Calculated properties

ZrNi2Si2 (I4/mmm), (001) top surface, current in that plane and perpendicular to [100], single crystal with fully diffuse surfaces | r2SCAN + a Boltzmann size-effect model (remark: not checked against measurements; its bulk resistivity comes from a calculation that missed its lab check) | electrical resistivity at T = 295 K for a square cross-section interconnect line with 5 nm width: 44.5 μΩ·cm | electrical resistivity at T = 295 K for a square cross-section interconnect line with 10 nm width: 29.6 μΩ·cm | electrical resistivity at T = 295 K for a square cross-section interconnect line with 20 nm width: 22.3 μΩ·cm